First-principles data

The Vac_Au^{×} defect in tetragonal Ba2CaAu (P4/mmm) (32-atom host supercell, chemical potentials taken from the elemental phases) was studied in PET-OMAD-S (machine-learned potential), where its formation energy equals 1.31 eV.

Within GGA-PBEsol, the B_i^{×} defect in tetragonal Pt5ZnAs (P4/mmm) (28-atom host supercell, chemical potentials taken from the elemental phases) is found to have a formation energy of 0.41 eV.

The Vac_As^{×} defect (site 1 of 3) in orthorhombic Ga3PAs2 (C222) (24-atom host supercell, chemical potentials taken from the elemental phases) was studied in LDA (remark: doubtful: it includes the strain energy of another functional's geometry), where its formation energy equals 3.24 eV.

A neutral Te interstitial in Ga8Te3Se5 (Pm) (32-atom cell, from the pure elements) was studied in r²SCAN+D3(BJ), where its formation energy equals 1.99 eV.

Within PET-MAD-S 1.6 (machine-learned potential), the F_i^{×} defect in orthorhombic Pb2SeTe (Pmmn) (32-atom host supercell, chemical potentials taken from the elemental phases) is found to have a formation energy of -2.48 eV.

The Vac_Ga^{×} defect in orthorhombic OsGa2 (Fddd) (36-atom supercell, Ga-rich conditions) was studied in rev-vdW-DF2 (remark: doubtful: it includes the strain energy of another functional's geometry), where its formation energy equals 2.41 eV.

A neutral La vacancy in La2Pt2Au (P4/mbm) (30-atom cell, from the pure elements) was studied in PET-OMat-S (machine-learned potential), where its formation energy equals 3.57 eV.

Within HSE06, the B_i^{×} defect in tetragonal Ta4CuTe4Se4 (I-4m2) (26-atom host supercell, chemical potentials taken from the elemental phases) (remark: doubtful: it includes the strain energy of another functional's geometry) is found to have a formation energy of 1.18 eV.